Calculated properties

[DFT (PBEsol)] SrCu2Sb2 (space group No. 129): average DOS within approximately ±0.2 eV of the Fermi level = 0.310 states/eV per atom
[DFT-LDA] GaBN2(11-20) surface (space group No. 156), 4.3 Å thick film (remark: doubtful: it includes the strain energy of another functional's geometry): surface energy per unit area = 1.30 J/m^2
[PW91] rock-salt SnSb (space group Fm-3m): calculated energy band gap = 0.00 eV [experiment: SnSb (phase not stated): band gap 0 eV (a metal, no gap)]
[DFT (PBEsol)] NiAl (space group R-3m): ρ × λ parallel to the c axis = 7.109 10⁻¹⁶ Ω m²
[DFT (r2SCAN)] InMnO3 (space group No. 194), neutral In_Mn defect, 30-atom simulation cell (remark: not the ground state): average DOS within approximately ±0.4 eV of the Fermi level = 0.073 states/eV per atom, degree of spin polarisation around EF = 92.51 %, M_tot per cell = 20 Bohr magnetons, max. atomic spin moment ms = 3.227 Bohr magnetons
[DFT (PBE)] SrCoNiAs2(100) surface (space group No. 119), 4.0 Å thick film: net spin moment = 0.15 Bohr magnetons per atom
[DFT (PBEsol)] WTe2, freestanding sheet: mean in-plane stiffness (2D Young's modulus) = 95.59 N/m
[DFT-LDA] ordered In0.5Ga0.5As0.5Sb0.5(11-20) surface (space group No. 156), 4.3 Å thick film: nearest-neighbor distance averaged over all atoms = 2.484 Å, separation of the film's two opposite outermost atomic planes = 3.120 Å, shortest interatomic distance = 2.382 Å
[RPBE] ordered Zr1.5Ti0.5N (space group No. 38), neutral V_N defect (next to 2 Ti and 4 Zr), relative to the pure elements, supercell of 24 atoms (remark: doubtful: it includes the strain energy of another functional's geometry): E_form = 4.13 eV
[hybrid DFT (HSE06)] GeTiO3 (space group R-3): calculated energy band gap = 1.95 eV
[DFT (PBE)] Mg7Ti (space group No. 187), Ag_Mg defect (site 1 of 3), substituted fraction x = 1/21: unit cell dimension a = 6.324 Å, lattice constant c = 4.985 Å, doped-site bond distance d_avg, averaged over the 12 nearest neighbours = 3.088 Å, change in average atomic volume = -1.725 %
[DFT (PBE)] SrRuO3 (space group Pnma), (100) surface, 8.2 Å film (remark: doubtful: it includes the strain energy of another functional's geometry): surface energy per unit area = 1.05 J/m^2